Computed values

Formula & Space group & Method & E$_{vac}$ − E$_{VBM}$ [eV] \\
\hline
monoclinic RbFeMoO$_{5}$(001) & #4 & r²SCAN & 5.87 \\
chalcopyrite-type LiPN$_{2}$(110) & - & r²SCAN & 6.32 \\